First-principles data

When Hf3Ti3Ru4Ir2 [P4/mmm] is calculated with SevenNet-l3i5 (machine-learned potential), the stiffness matrix element C44 is 53.78 GPa, the Hill-averaged Poisson ratio is 0.420, the longitudinal acoustic velocity (polycrystalline average) is 4.644 km s⁻¹, the polycrystalline transverse sound velocity is 1.723 km s⁻¹ and the Debye characteristic temperature from elastic data is 230.0 K.

When intermetallic Cr2ZnGa [I4/mmm] is calculated with PBEsol (remark: doubtful), the density ρ is 7.649 g/cm^3, the average nearest-neighbor distance is 2.516 Å, the cell parameter a is 3.754 Å, the unit cell dimension c is 14.73 Å and the average Cr-site bond length (12 nearest neighbors) is 2.600 Å.

When Ti2Se3Te [R3m] is calculated with LDA (remark: doubtful: it includes the strain energy of another functional's geometry), the enthalpy of formation is -0.92 eV/atom.

When intermetallic TaRuPt4 [F-43m] is calculated with r2SCAN, the density ρ is 18.23 g/cm^3, the average nearest-neighbor distance is 2.722 Å, the cell parameter a is 7.288 Å and the average Pt-site bond length (6 nearest neighbors) is 2.577 Å.

We ran PBEsol on yttrium oxytelluride [I4/mmm] and found that its directional harmonic mean hole mass ⟨1/mh*⟩⁻¹ is 0.408 m₀.

We ran PET-MAD-S 1.6 (machine-learned potential) on Rb2SiH5F [I4mm] (remark: without LO-TO splitting) and found that its highest optical phonon frequency at Γ is 1862 cm⁻¹.

We ran r2SCAN+D3(BJ) on BiSbSe2Te [P3m1] (using the InSbSe2Te cell parameters) and found that its G_VRH is 22.83 GPa, its E_Hill is 60.20 GPa, its stiffness matrix element C11 is 93.07 GPa, its stiffness matrix element C12 is 40.25 GPa and its stiffness matrix element C13 is 38.29 GPa.

We ran r2SCAN on Ga4AlBN4Sb2 [Cm] and found that its density of states N(E) averaged over approximately EF ± 0.4 eV is 0.143 states/eV per atom.

We ran evGW@r2SCAN on Ga3AlN3P [R3m] (-1.5% biaxial (0001) strain at constant perpendicular cell length) and found that its theoretical electronic band gap is 1.12 eV.

We ran PBEsol on the lanthanum cobalt nickel carbide La2CoNiC [P4/mmm] and found that its volume is 19.1 A^3/atom.

When KNaLiCu3P2 [R3m] is calculated with PBEsol, the stiffness matrix element C13 is 26.41 GPa, the stiffness matrix element C33 is 40.35 GPa, the stiffness matrix element C44 is 31.87 GPa, the Hill-averaged Poisson ratio is 0.258, the longitudinal acoustic velocity (polycrystalline average) is 4.229 km s⁻¹ and the polycrystalline transverse sound velocity is 2.414 km s⁻¹.

We ran r2SCAN on intermetallic MoPt3 [Pmmn] and found that its K0 is 290 GPa.

We ran PET-OMat-S (machine-learned potential) on the palladium iridium silicide PdIr2Si2 [P-3m1] (remark: without LO-TO splitting) and found that its highest optical phonon frequency at Γ is 346 cm⁻¹.

We ran mBJ on BaCaGeS4 [P21/m] and found that its strong-absorption onset (α = 10 μm⁻¹) is 4.289 eV, its reflectivity at 589 nm is 14.47 %, its refractive index at a wavelength of 589 nm is 2.228, its extinction coefficient k at 589 nm is 0.000, its refractive index at a wavelength of 193 nm is 2.729 and its extinction coefficient k at 193 nm is 1.528.

We ran PBEsol on Ge2ZnS2Te [P-3m1] and found that its enthalpy of formation is -0.24 eV/atom.

When the cobalt iron arsenide CoFeAs [P4/nmm] is calculated with r2SCAN+SOC, the magnetization M is 0.80 μ_B/atom.

We ran PET-OMat-S (machine-learned potential) on Cu2ZnTiS2Se2 [Aem2] and found that its enthalpy of formation is -0.61 eV/atom.

We ran HSE06 on Pb4Mg2Se5Te [P-3m1] (biaxially strained by -1.2% in the (11-20) plane) and found that its theoretical minimum direct band gap is 0.814 eV, its directional harmonic mean hole mass ⟨1/mh*⟩⁻¹ is 0.158 m₀, its E_strain is 2.390 meV/atom and its ⟨σ∥⟩ (tension positive) is -1.189 GPa.

When intermetallic TaRh [P4/mmm] is calculated with PBEsol, the density ρ is 15.31 g/cm^3, the average nearest-neighbor distance is 2.770 Å, the cell parameter a is 2.840 Å, the unit cell dimension c is 3.816 Å and the average Ta-site bond length (12 nearest neighbors) is 2.793 Å.

When Tl2NbSCl5 [I4mm] is calculated with PBEsol, the me* is 1.25 m₀.

When Pb2HgS3 [Immm] is calculated with r2SCAN, the volume is 24.8 A^3/atom.

We ran r2SCAN on Hf4Mo [R-3m] and found that its stiffness matrix element C33 is 244.8 GPa, its stiffness matrix element C44 is 43.05 GPa, its Hill-averaged Poisson ratio is 0.318, its longitudinal acoustic velocity (polycrystalline average) is 3.877 km s⁻¹, its polycrystalline transverse sound velocity is 2.005 km s⁻¹ and its Debye characteristic temperature from elastic data is 243.8 K.

When the niobium vanadium germanide NbV2Ge6 [C222] (biaxially strained by -1.5% in the (010) plane) is calculated with optB88-vdW, the density of states N(E) averaged over approximately EF ± 0.2 eV is 0.541 states/eV per atom.

When In6C3N2 [R-3m] is calculated with MACE-MPA-0 (machine-learned potential), the K0 is 91 GPa.